Computed values

Task: estimate the DFT (LDA) result for gadolinium-doped wurtzite Al0.83Sc0.17N (8.33% of cation sites) (zero stress, single Al36Sc8Gd4N48 SQS, lowest-energy unconstrained switching path found, 48 f.u. reversed) (remark: not checked against measurements).
Answer: transition-state energy for polarization switching, relative to the initial polar state 64.0 meV per formula unit

Q: What does DFT-r2SCAN give for ytterbium-doped ZrO2 in the polar Pca2_1 phase, Yb on 6.25% of cation sites with compensating V_O on 1.56% of O sites (zero stress, single Zr30Yb2O63 SQS, lowest-energy unconstrained switching path found, 32 f.u. reversed) (remark: not checked against measurements)?
A: The transition-state energy for polarization switching, relative to the initial polar state is 27.1 meV per formula unit.